First-principles data

tetragonal Zr3Ca2Ge4 (#92)
functional: r²SCAN
remark: the magnetic order is undecided
ferromagnetic stabilization energy relative to the lowest competing magnetic order: 1 meV per magnetic atom

GaAl4Cr2V5O18 (P-1)
functional: r2SCANh
remark: the magnetic order is undecided
ferromagnetic stabilization energy relative to the lowest competing magnetic order: -35 meV per magnetic atom

monoclinic W8MnCu6PbO32 (#5)
functional: r2SCAN+U
remark: the magnetic order is undecided
ferromagnetic stabilization energy relative to the lowest competing magnetic order: -5 meV per magnetic atom

tetragonal SnPt5CoSc (#123)
functional: r²SCAN
ferromagnetic stabilization energy relative to the lowest competing magnetic order: -32 meV per magnetic atom

monoclinic Ga2Fe3 (#12)
functional: r²SCAN
ferromagnetic stabilization energy relative to the lowest competing magnetic order: 70 meV per magnetic atom

rhombohedral TiMn8Sr5Ba4O27 (#160)
functional: r²SCAN
ferromagnetic stabilization energy relative to the lowest competing magnetic order: -126.1 meV per magnetic atom

triclinic ZnCu16Gd7O32 (#1)
functional: r2SCAN+U
remark: the magnetic order is undecided
ferromagnetic stabilization energy relative to the lowest competing magnetic order: -4 meV per magnetic atom

Cu5CdSi8O20(OH)4 (P-1)
functional: r2SCAN+U+rVV10
remark: the magnetic order is undecided
ferromagnetic stabilization energy relative to the lowest competing magnetic order: -9 meV per magnetic atom